Simulation summary

With r2SCAN+rVV10, we obtain for the etch step (*N)2(*NH)SiF + HF(g) + H2O(g) → (*N)2SiF2···*NH2 + H2O(g) (HF adding across the Si-N back bond (to *NH), with H2O as the proton's relay) on β-phase Si₃N₄(0001) with mixed surface termination, 6.0 NH₂ plus 6.0 NH per nm² (simulation cell with a 1.50 nm² cross-section parallel to the surface) (remark: not checked against measurements) an initial-state coadsorption energy E_coads for both molecules (negative values indicate binding) of -1.44 eV, a reaction energy from the separated reactants to the separated products of 0.07 eV, a reaction energy with products still adsorbed, relative to the separated reactants of -0.57 eV and a desorption energy of the product molecule of 0.64 eV. Calculations on the etch step (*O)2SiF2 + HF(g) + H2O(g) → (*O)SiF3 + *OH + H2O(g) (HF breaking the Si-O back bond, with H2O as the proton's relay) on α-quartz SiO₂(0001) with a surface F density of 9.7 nm⁻² (computational cell spanning 1.44 nm² in the surface plane) with HSE06-D3(BJ)//r2SCAN+rVV10 with a ωB97M-V cluster correction (remark: not checked against measurements) yield an E(slab with both reactants co-adsorbed) − E(slab) − ΣE(isolated molecules) of -0.73 eV and a relative energy of the adsorbed product state (separated reactants = 0) of -0.51 eV.